Simulation summary

According to LDA, trigonal SrMg$_2$H$_6$ (space group P$\bar{3}$1m, trigonal) has a CBM effective mass of 0.49 m_0. At the optB86b-vdW level, trigonal BaMgAg$_2$In$_2$ (space group P$\bar{3}$m1, trigonal) shows an atomic volume of 26.1 Å³/atom. According to PBEsol, CaAuSb (space group P63mc) has a compression modulus of 63 GPa. At the AFQMC level, orthorhombic CaMg$_2$CdO$_4$ (space group Cmmm, orthorhombic) shows a cohesive energy of 4.626 eV per atom. According to r²SCAN, Ta2ZnGa3 (space group R-3m) has a bulk resistivity at room temperature of 15.9 μΩ-cm. According to r²SCAN, Mg2In2O5 (space group R3m) (+3% uniaxial strain along [0001], other dimensions held) has a total (electronic + ionic) dielectric constant of 12.9. At the AM05 level, rhombohedral FrKBr$_2$ (space group R$\bar{3}$m, rhombohedral) shows an atomic volume of 44.3 Å³/atom. According to PBEsol, orthorhombic Zn$_5$S$_2$Se$_3$ (space group Imm2, orthorhombic) (under uniaxial strain of -1.2% in the [010] direction) has a lowest q = 0 optical phonon frequency ν$_{opt}$ (minus sign if imaginary) of 53.38 1/cm, a mean electronic dielectric constant ε$_∞$ of 6.871 and an isotropically averaged refractive index n(λ → ∞) of 2.621. According to BLYP, FeS (space group P63/mmc) has a D(E) averaged from about 0.2 eV below to about 0.2 eV above E$_F$ of 1.267 states/eV per atom. At the PET-OMat-S+D3(BJ) (machine-learned potential) level, orthorhombic GeH$_3$Cl (space group Cmc2$_1$, orthorhombic) shows an atomic volume of 15.8 Å³/atom. According to r2SCAN-L, orthorhombic Y$_2$AgO$_2$ (space group Fmmm, orthorhombic) has a D(E) averaged from about 0.4 eV below to about 0.4 eV above E$_F$ of 0.198 states/eV per atom. At the HSE06 level, MgInIBrCl (space group Pmmm) shows a maximum zone-centre phonon frequency ω$_{max}$ of the modelled cell of 313.9 1/cm.